1. clean (10$\bar{1}$0) surface of β-Si$_3$N$_4$, Ga atom (in a molecule with no bond to the surface; bonded to 2 C) of intact adsorbed GaMe3, coverage 0.76 × 10¹⁴ cm⁻²: r²SCAN ΔSCF on r²SCAN+rVV10 geometries (remark: not checked against measurements; partly dissociated, with a bond stretched by over 18%; at best metastable, as a reacted form is lower) initial-state part of the Ga 2p3/2 shift (relative to Ga bonded to 3 C in gaseous GaMe3) 4.14 eV
2. perovskite-phase CaTiO$_3$ with La occupying 1 of the Ca sites and Sc occupying 1 of the Ti sites in 8 formula units, SG P1, 1 SQS cell, unstressed, pc axes a ≤ b ≤ c: DFT-LDA (remark: the same calculation in PBEsol on the r2SCAN+rVV10 structure missed its lab check) optical permittivity along a 6.02, optical permittivity along b 6.07, optical permittivity along c 5.98
3. a free-standing (111) film of 6 cation layers cut from polar orthorhombic (Pca21) Hf0.5Zr0.5O2, polar axis c, Hf and Zr in alternate planes, with 1 × (OH⁻ added on the positive face and H⁺ added on the negative face), doped with 1 La for Hf and 1 interstitial H per 45 Å² cell, dopants in the outermost cation layer at the polarization's negative face: PBEsol on r²SCAN+rVV10 geometries (remark: the same calculation in r2SCAN+rVV10 missed its lab check) segregation energy from the film's middle (negative if favorable) -2.073 eV per La
4. low-cristobalite SiO$_2$(101) with 4.9 single silanol groups per square nanometre, reaction O-V(NMe2)3* → O-V(NMe2)(NMeCH2)* + HNMe2 (hydrogen transfer between ligands; following O-H* + V(NMe2)4 → O-V(NMe2)3* + HNMe2; the grafted V is bonded to one O of the surface), 1.63 nm² supercell: ωB97M-V//r²SCAN+rVV10 (remark: not checked against measurements; the initial surface has a lower form; the reference surface isn't in its lowest form) reaction energy (to the separated products) 1.24 eV, reaction energy (to the adsorbed products, before desorption) 0.31 eV
5. Si vacancy near the relaxed Si$_{0.25}$Ge$_{0.75}$(001)/SiO$_2$ interface, 0.2 Å into the amorphous SiO2 from interface 1, at a site bonded to 2 O + 2 Si, Fermi level at the VBM of Si0.25Ge0.75, against Si: HISS (remark: one site in one model; the defect moves or rebonds away from this site; includes a wider rearrangement of the stack; not converged with the cell's size; not checked against measurements) formation energy (charge -2) 4.03 eV
6. H$_2$* on CsCl-structured RuSi(110), Ru/Si-terminated, precovered with 14.4 Si nm⁻², supercell area of 0.97 nm²: optB88-vdW//rev-vdW-DF2 (remark: the same calculation in rev-vdW-DF2 missed its lab check on clean surfaces) adsorption energy (negative if bound) -0.07 eV
7. subsurface interstitial H under the Cu(100) surface, the most weakly bound atom of an adsorbed layer of 15.4 H atoms/nm² (9 per cell), with the others left on the surface, most stable site up to 2.15 Å deep: rev-vdW-DF2 (remark: a host atom moved far off its site; metastable, as a structure with another adatom moved lies lower) height of H above the clean surface's top atoms -1.75 Å, distance from H to the nearest Cu 1.82 Å, distance from H to the nearest other H of the layer 3.51 Å, Bader charge of H -0.20 e
8. CH$_3$OH on the cymene-covered Ru(10$\bar{1}$5) surface (0.6 cymene nm⁻²), 1.69 nm² cell, cymene: p-cymene: rev-vdW-DF2 (remark: the search may have missed a lower arrangement of the layer) net Bader charge on the adsorbate -0.02 e, work function change on adsorption -0.16 eV, highest harmonic wavenumber of the adsorbate 3163 cm-1
9. Hf$_{0.5}$Zr$_{0.5}$O$_2$ (polar orthorhombic, No. 29) doped with Sr and W on 6.25% and 6.25% of the cation sites respectively, zero external stress, one Hf$_{14}$Zr$_{14}$Sr$_2$W$_2$O$_{64}$ SQS supercell, one domain, index 1 for the long axis and 3 for the polar axis, pointing along P relative to fluorite: r²SCAN+rVV10 (remark: not checked against measurements) elastic constant C44 83 GPa, elastic constant C55 79 GPa, elastic constant C66 115 GPa
10. Mg_Al at the Σ3 (112)[1$\bar{1}$0] STGB in CsCl-type IrAl, preferred segregation site, areal solute density 1/0.88 nm⁻²: r2SCAN meta-GGA shortest Mg-Ir distance from the solute 2.65 Å, shortest Mg-Al distance from the solute 3.01 Å, Bader charge of the Mg solute 1.64 e, Voronoi volume of the Mg solute 14.8 Å³
11. In$_2$O$_3$:Mo (Ia-3, [Mo] = 4.8×10²⁰ cm⁻³, 1.56% of In sites), neutral dopant in a periodic supercell, site coordinated by 6 O, undoped r2SCAN lattice parameters, site symmetry -3, without SOC: r2SCAN meta-GGA (remark: not checked against measurements; another form is close in energy, and other methods may prefer it; dopant states pin the Fermi level, so the carrier count is an estimate) band velocity relative to the undoped band's (corrected for the array's band folding, conduction band, at the level that 0.5 electrons per dopant would reach) 0.95, spectral weight kept by the unfolded band (conduction band, at the level that 0.5 electrons per dopant would reach) 93 %, share of the band on Mo (conduction band, at the level that 0.5 electrons per dopant would reach) 4.3 %, share of the band on the replaced atom before doping (conduction band, at the level that 0.5 electrons per dopant would reach) 1.0 %
12. Mo (molybdenum) (Im$\bar{3}$m, no. 229), Ni randomly substituted for Mo, c = 12.0/100 per lattice site, no phonons, direction-averaged: r²SCAN + Kubo-Greenwood on PBEsol geometries residual resistivity 53.6 μΩ cm, residual resistivity per defect concentration 4.5 μΩ cm per % of sites
13. bare anatase TiO2(001), recoil ejection of O from the surface, O bonded to 3 Ti atoms of the slab and 0.92 Å lower than the highest atom, initial velocity along the outward normal, 1.28 nm² supercell, T = 0 K: r2SCAN meta-GGA (remark: not checked against measurements) frozen-atom removal energy (to take neutral O far away with every atom frozen) 8.55 eV
14. a-InGaO (In:Ga = 1:5), O atom (bonded to 1 In and 2 Ga; 3.83 Å from the defect) at interstitial H (charge +1; as a hydroxyl; nearest metals Ga at 2.3 Å, Ga at 2.5 Å, Ga at 2.6 Å, Ga at 3.0 Å and Ga at 3.2 Å): r2SCAN meta-GGA (remark: such values missed their lab check; a learned potential made the glass) quadrupole coupling C_Q of ¹⁷O 5.10 MHz, field-gradient asymmetry η 0.69
15. gaseous N2F2, name: difluorodiazene: binary-encounter-Bethe (BEB) theory on Hartree-Fock orbitals with an ωB97M-V threshold (remark: not checked against measurements) electron-impact ionization rate coefficient (Maxwellian electrons, kT = 2 eV) 1e-17 m³/s, electron-impact ionization rate coefficient (Maxwellian electrons, kT = 3 eV) 1.7e-16 m³/s, electron-impact ionization rate coefficient (Maxwellian electrons, kT = 5 eV) 2e-15 m³/s
16. Ni interstitial in a-Si$_2$N$_2$O, ground-state site in each structural model, averaged over models: DD-PBE0 on r²SCAN geometries (remark: not checked against measurements; a learned potential made the glass; the guest binds to a flaw of the glass in some cells; this method may prefer other sites) transition level above valence band (0/-1) 3.63 eV
17. clean Co(0001), C atom (in C5MoO5; bonded to O and Mo; one of 3 alike) of the adsorbed product of the step Mo(CO)6 → Mo(CO)5* + CO*, coverage 1.19 × 10¹⁴ cm⁻²: RPBE ΔSCF on r²SCAN+rVV10 geometries (remark: not checked against measurements; the product may have lower forms) core-level C 1s binding-energy shift (relative to C bonded to O and Mo in gaseous hexacarbonylmolybdenum, after adding the adsorbate-free surface's work function) -2.66 eV
18. amorphous In-Ga-Zn oxide (In:Ga:Zn = 4:2:3), O atom (neighbours Ga at 1.82 Å (which has 4 O), Ga at 1.96 Å (5 O), In at 2.09 Å (5 O)), defect-free, quenched sample 5, 1 eV broadening, energy scale calibrated to ZnO's measured peak: r²SCAN with a full core hole (remark: such values missed their lab check; a learned potential made the glass) onset of the O K-edge absorption (where the cross-section reaches 0.25 Mb) 532.18 eV, centroid of the O K-edge absorption (over 528 to 548 eV) 538.47 eV, peak energy of the O K-edge absorption (1st of 2 peaks) 534.8 eV, peak energy of the O K-edge absorption (2nd of 2 peaks) 538.6 eV
19. rhombohedral bismuth selenide (R$\bar{3}$m, no. 166), $\mathrm{F_{i}}$ defect: HSE06 hybrid DFT (remark: a lower state may be missing; spin-orbit coupling matters here, and is left out; this method missed its lab check) transition level above valence band (+1/-1) 0.38 eV, transition level below conduction band (+1/-1) 0.46 eV
20. first transition state in the aqueous cleavage of the Si-O bond of Si(CH2OH)(OH)2-OSiH3 (a cluster model of a low-k film or a silane's monolayer) by acid hydrolysis with H3O⁺, 3 further explicit waters, etchant at 1 mol/L, associative path; at this point: Si-O forms and 2 H transfers: B3LYP-D4/C-PCM Si-O distance (bond to the leaving group) 1.837 Å, magnitude of the imaginary frequency 374 cm-1, Si-O distance (forming bond) 1.933 Å, angle between the forming bond and the bond to the leaving group 178 degrees
21. Ge(110) with H termination away from the reaction site, reaction F* + H* → HF(g) (recombinative desorption) at two bonded surface atoms (Ge-F and Ge-H), 1.36 nm² supercell: transition-state theory on HSE06-D3(BJ)//r²SCAN+rVV10 with a ωB97M-V cluster correction (remark: r2SCAN+rVV10 missed its lab check on barriers) log10 of the rate constant of crossing the barrier in s⁻¹ (300 °C) -6.4, log10 of the rate constant of crossing the barrier in s⁻¹ (400 °C) -3.5, log10 of the rate constant of crossing the barrier in s⁻¹ (500 °C) -1.3
22. non-crystalline In–Ga–Zn oxide with [In]:[Ga]:[Zn] = 5:1:6, Zn atom (neighbours O at 1.92, 1.94, 2.00 and 2.03 Å; nearest metal Zn at 3.05 Å), pristine structure from quench run 5: HSE06 ΔSCF on r²SCAN geometries (remark: not checked against measurements; a learned potential made the glass) core-level Zn 2p binding-energy shift (relative to its element's mean in the defect-free film) -0.37 eV
23. a single Si adatom on Pd(111): r²SCAN+rVV10 (remark: not checked against measurements; the slab's magnetism may be an artefact) adsorption energy from the free atom (negative if bound) -6.170 eV
24. a-InGaO (In:Ga = 3:1), In atom (neighbours O at 2.07, 2.11, 2.15, 2.18, 2.26 and 2.40 Å; nearest metal In at 3.16 Å; 3.19 Å from the defect) at interstitial H (charge +1; as a hydroxyl; nearest metals In at 2.5 Å, In at 2.7 Å, In at 2.9 Å, In at 3.2 Å and In at 3.3 Å): r2SCAN meta-GGA (remark: such values missed their lab check, which had only other elements; a learned potential made the glass) quadrupole coupling C_Q of ¹¹⁵In 195 MHz, field-gradient asymmetry η 0.73